Pca2_1 Hf0.5Zr0.5O2:Sc with 6.25% Sc on the cation sublattice and 1.56% compensating plus 3.12% uncompensated V_O on the O sublattice, stress-free, one quasi-random Hf15Zr15Sc2O61 cell, uniform polarization reversal through the tetragonal structure
functional: r2SCAN+rVV10
anion switching displacement relative to the cations (mean): 0.555 angstrom
average dynamical charge per anion along the switching path: -1.95 e

an extra Mo atom in organosilicate glass (SiCOH) with CH2 as a quarter of its bridges, charge +2, Fermi level at mid-gap, mean over cells' lowest sites
functional: PBEsol on r2SCAN geometries
remark: not checked against measurements; the glass is a bond-switching model
solution energy referenced to bulk Mo: 7.12 eV
incorporation energy relative to an isolated Mo atom: 0.01 eV

amorphous SiO2 surface bearing 4.1 OH groups per nm², reaction O-[C4H12NSi]* + Hf(NO3)4 → O-Hf(NO3)3* + [C4H12NSi]NO3 at a full inhibitor layer of bis(dimethylamino)dimethylsilane (bound by SiMe2(NMe2)2 + H* → SiC4H12N* + C2H7N; 2.1 per nm²), 1.45 nm² cell, gas at 10 Pa
functional: transition-state theory on optB88-vdW//r2SCAN+rVV10
remark: not checked against measurements; one patch of a glass that a learned potential made; the slab has a lower form; with estimated vibrations
lg(r_net / s⁻¹) per site, competing pathways excluded, T = 150 °C: -21.7
lg(r_net / s⁻¹) per site, competing pathways excluded, T = 250 °C: -18.0
lg(r_net / s⁻¹) per site, competing pathways excluded, T = 350 °C: -15.5

In-Ga-Zn oxide (amorphous, 2:2:1 metal atomic ratio), O atom (bonded to 2 In, 1 Ga and 1 Zn; 2.79 Å from the defect) at interstitial H (charge -1; as H on metal; nearest metals Ga at 1.6 Å, In at 2.5 Å, Zn at 3.3 Å, Zn at 3.3 Å and In at 3.3 Å)
functional: LAK on r2SCAN geometries
remark: such values missed their lab check; a learned potential made the glass; usually not the lowest form at this charge
oxygen-17 quadrupolar coupling C_Q: 3.00 MHz